Q: What does r²SCAN give for LiSn2 (P4/mmm)?
A: The net moment is 0.0 μB per atom.

Q: What does r2SCAN+rVV10 give for CdThSe3 (Cmcm)?
A: The net moment is 0.0 μB per atom.